ordered Mg0.5Cd0.5Te0.25Se0.75 in Cm, monoclinic was studied in r2SCAN+D3(BJ)-ATM (remark: doubtful), where its directional harmonic mean hole mass ⟨1/mh*⟩⁻¹ equals 0.662 m_e. ordered GaSe0.25S0.75 in Cm, monoclinic was studied in rev-vdW-DF2, where its directional harmonic mean hole mass ⟨1/mh*⟩⁻¹ equals 0.329 m_e. W3S2Se2Te2 in P3m1, trigonal (at 1.5 GPa) was studied in TASK, where its directional harmonic mean hole mass ⟨1/mh*⟩⁻¹ equals 0.918 m_e. Within DFT-PBEsol, Mg6Te5Se in C2/m (-2.4% uniaxial strain along [010]) is found to have a directional harmonic mean hole mass ⟨1/mh*⟩⁻¹ of 0.302 m_e, a strain energy of 3.918 meV per atom and a uniaxial stress σ (positive in tension) of -2.123 GPa.